DFT results

r2SCAN gives Sr3Al2Ge4 (C2/m) an elastic constant (C46) of 8.2 GPa. r2SCAN predicts that AgCdO2 (C2/m) has an elastic constant (C44) of 32.6 GPa, an elastic constant (C55) of 38.0 GPa, an elastic constant (C66) of 36.0 GPa, an elastic constant (C15) of 3.2 GPa, an elastic constant (C25) of 14.6 GPa and an elastic constant (C35) of 4.1 GPa.